First-principles data

amorphous SiO₂ with 4.1 OH/nm², reaction O-H* + Hf(OtBu)4 → O-Hf(OtBu)3* + tBuOH (Hf(OtBu)4 = tetrakis(tert-butoxo)hafnium) at a full inhibitor layer of (dimethylamino)trimethylsilane (bound by SiMe3(NMe2) + H* → SiC3H9* + C2H7N; 2.8 per nm²), less one molecule per cell,, A = 1.45 nm² per cell | optB88-vdW//r²SCAN+rVV10 (remark: not checked against measurements; one patch of a glass that a learned potential made; the slab has a lower form) | ETS relative to the separated reactants: -0.72 eV | surface reaction barrier starting from the adsorbed state: 0.66 eV | E(adsorbed products) − E(separated reactants): -1.39 eV | E(separated products) − E(separated reactants): -0.67 eV
amorphous Al₂O₃ with 7.2 OH/nm², reaction O-[C3H7Cl2Si]* + MoO2Cl2 → O-MoOCl2(O[C3H7Cl2Si])* at a full inhibitor layer of trichloro(propyl)silane (bound by Si(nPr)Cl3 + H* → SiC3H7Cl2* + HCl; 2.7 per nm²), A = 1.11 nm² per cell | rev-vdW-DF2//r²SCAN+rVV10 (remark: not checked against measurements; an unconfirmed saddle; one patch of a glass that a learned potential made; the slab has a lower form) | ETS relative to the separated reactants: 0.47 eV | surface reaction barrier starting from the adsorbed state: 1.09 eV
a-HfO₂, reaction Hf-O + NH3 → Hf-NH2 + H-O of one molecule with one Hf-O bond, typical-bond average, N = 3 | PBE0-D3(BJ) on r²SCAN+rVV10 geometries (remark: barely checked against measurements; a learned potential made the glass; probably about 0.2 eV too low, to judge by coupled cluster on molecules; the search is unsure in glasses with a metal; at some sites the attacked bond doesn't fully break) | relative TS energy ΔETS (w.r.t. the gas-phase reactant and guest-free glass): 2.60 eV
bare Ru(0001), reaction Ru(EtCp)(dmpd) → C14H19Ru* + H* (by C-H scission; Ru(EtCp)(dmpd) = (2,4-dimethylpentadienyl)(ethylcyclopentadienyl)ruthenium) at a full inhibitor layer of acetic acid (bound by AcOH → C2H3O2* + ½ H2; 7.6 per nm²), less one molecule per cell,, 1.57 nm² cell | rev-vdW-DF2//r²SCAN+rVV10 (remark: not checked against measurements) | ETS relative to the separated reactants: 1.41 eV | surface reaction barrier starting from the adsorbed state: 1.87 eV | ETS(inhibited) − ETS(uninhibited), each at its best site: 2.57 eV
amorphous Si₃N₄ with surface densities of 4.3 NH₂ and 4.3 NH per nm², reaction N-H* + MoF6 → N-MoF5* + HF at a full inhibitor layer of acetic acid (bound by AcOH + NH2* → C2H3O2* + NH3; 4.3 per nm²), less one molecule per cell,, A = 1.16 nm² per cell | rev-vdW-DF2//r²SCAN+rVV10 (remark: not checked against measurements; its edge-sharing tetrahedra may be unusually reactive; one patch of a glass that a learned potential made; the slab has a lower form) | ETS relative to the separated reactants: 0.62 eV | surface reaction barrier starting from the adsorbed state: 1.15 eV | ETS(inhibited) − ETS(uninhibited), each at its best site: 1.00 eV | E(adsorbed products) − E(separated reactants): -0.69 eV | E(separated products) − E(separated reactants): -0.26 eV
amorphous MoO₃ surface bearing 4.1 OH groups per square nanometer, a model of the native oxide on Mo metal, reaction Hf(OiPr)4 → Hf(OiPr)3* + OiPr* (Hf(OiPr)4 = tetraisopropoxohafnium), A = 1.46 nm² per cell | r²SCAN+rVV10 (remark: this method missed its lab check on barriers; from a constrained structure, not a true saddle; one patch of a glass that a learned potential made) | ETS relative to the separated reactants: -1.68 eV
bare Mo(110), reaction ZnEt2 → ZnEt* + Et* (ZnEt2 = diethylzinc) at a full inhibitor layer of (dimethylamino)trimethylsilane (bound by SiMe3(NMe2) → SiC5H14N* + ½ H2; 2.0 per nm²), less one molecule per cell,, 1.54 nm² cell | rev-vdW-DF2//r²SCAN+rVV10 (remark: not checked against measurements; from a constrained structure, not a true saddle) | ETS relative to the separated reactants: -1.83 eV | ETS(inhibited) − ETS(uninhibited), each at its best site: -0.17 eV
pristine W(110), reaction [C2H3O2]* + Mo(NMe2)4 → NMe2* + [C2H3O2]Mo(NMe2)3* (Mo(NMe2)4 = tetrakis(dimethylamido)molybdenum) at a full inhibitor layer of acetic acid (bound by AcOH → C2H3O2* + ½ H2; 7.4 per nm²), less one molecule per cell,, A = 1.48 nm² per cell | r²SCAN+rVV10 (remark: not checked against measurements; a structure isn't fully relaxed; from a constrained structure, not a true saddle) | ETS relative to the separated reactants: 5.85 eV | surface reaction barrier starting from the adsorbed state: 6.31 eV
bare (100) face of TiN, reaction [C4H9S]* + WF6 → F* + [C4H9S]WF5 at a full inhibitor layer of butanethiol (bound by BuSH → C4H9S* + ½ H2; 5.6 per nm²), A = 1.78 nm² per cell | rev-vdW-DF2//r²SCAN+rVV10 (remark: not checked against measurements; from a constrained structure, not a true saddle; the constraint may raise the top; the reference layer relaxed to a lower form; the top may be a constrained point on the way into the layer) | ETS relative to the separated reactants: 1.60 eV
pristine Cu(111), reaction Ru(EtCp)2 → C14H17Ru* + H* (by C-H scission; Ru(EtCp)2 = bis(ethylcyclopentadienyl)ruthenium) at a full inhibitor layer of ethanethiol (bound by EtSH → C2H5S* + ½ H2; 6.1 per nm²), less one molecule per cell,, A = 1.48 nm² per cell | optB88-vdW//r²SCAN+rVV10 (remark: not checked against measurements) | ETS relative to the separated reactants: 0.81 eV | surface reaction barrier starting from the adsorbed state: 1.82 eV | ETS(inhibited) − ETS(uninhibited), each at its best site: 0.64 eV | E(adsorbed products) − E(separated reactants): 0.37 eV
amorphous As2Se3, reaction As-Se + H2O → As-OH + H-Se of one molecule with one As-Se bond, at one 2.43 Å bond picked as typical, with the attacked As bonded to 3 Se, and the leaving Se to 2 As at an angle of 98° to the bond | PBE0-D3(BJ) on r²SCAN+rVV10 geometries (remark: barely checked against measurements; a learned potential made the glass; probably about 0.2 eV too low, to judge by coupled cluster on molecules) | relative TS energy ΔETS (w.r.t. the gas-phase reactant and guest-free glass): 1.35 eV | transition-state energy above the molecule's lowest state beside the bond: 1.60 eV
bare C54-TiSi2(001), reaction MoO2Cl2 → MoOCl2* + O* at a full inhibitor layer of pyridine (bound by pyridine → C5H4N* + H*; 3.8 per nm²), 1.57 nm² cell | rev-vdW-DF2//r²SCAN+rVV10 (remark: not checked against measurements; a lower path may exist; the slab has a lower form; the top may be a constrained point on the way into the layer) | ETS relative to the separated reactants: -0.84 eV | ETS(inhibited) − ETS(uninhibited), each at its best site: 4.05 eV